{"compound": "P_Al in NiAl(100) (Al termination, depth 2.9 Å)", "method": "BEEF-vdW on rescaled rev-vdW-DF2 geometries", "remark": "the same calculation in rev-vdW-DF2 missed its lab check on pure metals; the clean slab may be magnetic", "substitution energy (P taken from gaseous PH3 minus 3/2 H2, Al returned to solid Al) [eV]": 1.19}
{"compound": "gaseous NbF4(NHMe)", "system": "name: tetrafluoro(methylamido)niobium", "method": "ωB97X-D3(BJ)", "largest F-Nb-N angle [degrees]": 118}
{"compound": "CH4 on a free-standing WSe2 monolayer", "system": "molecular adsorption, coverage 0.66 nm⁻²", "method": "RPBE-D3//r2SCAN+rVV10", "remark": "not checked against measurements", "adsorption energy (negative if bound) [eV]": -0.15}
{"compound": "pristine W(110)", "system": "surface W atom (bonded to H and 10 W; level with the adsorbate-free surface's top heavy atom; one of 3 alike) beside reacted HF (split into F (on W) and H (on W)), θ = 0.88 nm⁻²", "method": "r2SCAN ΔSCF on r2SCAN+rVV10 geometries", "remark": "its lab check passed, but had no case like this; other products may be lower", "core-level W 4f7/2 binding energy (from the Fermi level, calibrated to one measured line) [eV]": 31.21, "core-level W 4f7/2 binding-energy shift (relative to the substrate's own line) [eV]": -0.18, "initial-state part of the W 4f7/2 shift (relative to the substrate's own line) [eV]": -0.01, "final-state (screening) part of the W 4f7/2 shift (relative to the substrate's own line) [eV]": -0.17}
{"compound": "CH3CH(CH2)OH* → CH3C(CH2)OH* + H* on Co(0001)", "method": "RPBE//rev-vdW-DF2", "remark": "not checked against measurements", "reaction energy (each species adsorbed separately) [eV]": -0.15}
{"compound": "γ-MoC", "space_group": "P-6m2", "system": "r2SCAN structure", "method": "r2SCAN", "product ρλ of resistivity and mean free path (constant mean free path, along a) [×10⁻¹⁶ Ω m²]": 16.0, "product ρλ of resistivity and mean free path (constant mean free path, along c) [×10⁻¹⁶ Ω m²]": 20.5, "product ρλ of resistivity and mean free path (constant mean free path, from the conductivity's mean over directions) [×10⁻¹⁶ Ω m²]": 17.3}
{"compound": "single gas-phase pair of neutral Rb and I atoms", "system": "lowest state found, head-on (180° c.m. scattering), c.m. energies", "method": "scalar-relativistic MP2", "remark": "not checked against measurements", "distance of closest approach (at 1 eV) [Å]": 2.262, "distance of closest approach (at 3 eV) [Å]": 2.156, "distance of closest approach (at 10 eV) [Å]": 1.926, "distance of closest approach (at 30 eV) [Å]": 1.613, "distance of closest approach (at 100 eV) [Å]": 1.261, "distance of closest approach (at 300 eV) [Å]": 0.960}
{"compound": "clean α-Al2O3(1-102)", "system": "surface O atom (bonded to 3 Al; level with the surface's top heavy atom; one of 10 alike)", "method": "HSE06 ΔSCF on r2SCAN+rVV10 geometries", "core-level O 1s binding energy (from the vacuum level, calibrated to one measured line) [eV]": 535.18, "core-level O 1s binding-energy shift (relative to the substrate's own line) [eV]": -0.72}
{"compound": "reduced-density amorphous InGaZnO4 (ρ = 5.24 g cm⁻³)", "system": "Ga atom (bonded to 5 O; 3.73 Å from the defect) at interstitial H (charge +1; as a hydroxyl; nearest metals Ga at 2.4 Å, Ga at 2.5 Å, Ga at 2.5 Å, Ga at 2.6 Å and Zn at 2.8 Å)", "method": "r2SCAN", "remark": "not checked against measurements; a learned potential made the glass; without the cell's charged background, about 0.2 eV higher per unit of positive charge; with the core hole its sign may differ", "initial-state Ga 1s binding-energy shift (relative to its element's mean in the defect-free film) [eV]": 0.16, "initial-state Ga 1s binding-energy shift (relative to the same atom without the defect) [eV]": 0.06}
{"compound": "single gas-phase pair of neutral P and Fe atoms", "system": "lowest state found, head-on (180° c.m. scattering), c.m. energies", "method": "scalar-relativistic PBE0", "remark": "not checked against measurements", "distance of closest approach (at 1 eV) [Å]": 1.619, "distance of closest approach (at 3 eV) [Å]": 1.526, "distance of closest approach (at 10 eV) [Å]": 1.349, "distance of closest approach (at 30 eV) [Å]": 1.134, "distance of closest approach (at 100 eV) [Å]": 0.885, "distance of closest approach (at 300 eV) [Å]": 0.681}
{"compound": "Mo(CO)6 adsorbed on bare Cu(111)", "system": "coverage 1.14 per nm², intact", "method": "r2SCAN+rVV10", "remark": "at best metastable, as a reacted form is lower in r2SCAN+rVV10", "net Bader charge on the adsorbate [e]": -0.08, "work function change on adsorption [eV]": -0.32}
{"compound": "complexation equilibrium [Zn(H2O)6]²⁺ + CO3²⁻ ⇌ [Zn(HCO3)(OH)(H2O)3] + 2 H2O in water", "system": "ligand, in any protonation state: carbonate", "method": "r2SCAN-D4/SMD//B3LYP-D4 with no outer waters", "remark": "the same calculation in ωB97M-V/SMD missed its lab check; the method's mean absolute error on like measurements is 8.8 log units", "log10 of the binding constant at 25 °C": 16.1}